compound; space group; system; functional; remark; result
Cl2 Er1; F-43m; (111)-oriented surface; r2SCAN+D4; -; surface energy 0.45 J/m²
Au1 Ni1 Zn1; P4mm; -; r2SCAN+rVV10; -; "shear modulus 39 GPa; Young's modulus 108 GPa"
Ti3B8O6N8; P21; -; HSE; -; computed least direct gap 3.09 eV
Mg30 Se32 Sn1; Pm-3m; -; r2SCAN+rVV10; -; magnetic moment 0.00 μB per atom
As3 Bi4 Se1; Pm; -; r2SCAN+rVV10; -; formation energy -0.07 eV per atom
As1 Se3 Tl3; R3m; (10-11)-oriented surface; r2SCAN+rVV10; may be polar; surface energy 0.43 J/m²
K3 O1; P63/mcm; -; r2SCAN+D3; -; "shear modulus 2 GPa; Young's modulus 5 GPa"
Al1 Ga2 Hg2 In1 S8; C2; -; r²SCAN; -; "density 4.67 g/cm³; energy above competing phases 15 meV/atom; cohesive energy 3.32 eV/atom"
Ge1 Li1 Pd4 Si1; P4/mmm; (112)-oriented surface; r²SCAN; on (112), C next to Pd, O to Pd and Si; energy of CO2's fragments side by side in r2SCAN -0.08 eV
Ca2MgTe3; P63/mmc; (10-12) surface; r2SCAN+rVV10; -; surface energy 0.62 J/m²
Cs1 Sb1 Te1 Th1; R3m; -; r2SCAN+rVV10; -; bulk modulus 31 GPa
MoFe9Sb3; Ama2; -; r²SCAN; -; "density 7.51 g/cm³; energy above competing phases 144 meV/atom; cohesive energy 4.11 eV/atom; states at Fermi level 0.64 per eV per atom"
YAu3Zn2; P63/mmc; -; r²SCAN; -; magnetic moment 0.00 μB per atom
Cu1 La1 O3; Im-3; (111)-oriented surface; r²SCAN; may be polar; surface energy 1.45 J/m²
La1 Nb2 O6; Pmma; (011)-oriented surface; r²SCAN; -; work function 3.94 eV
C24 Ca11 Zn1; Pm; -; r2SCANh; -; formation energy -0.05 eV per atom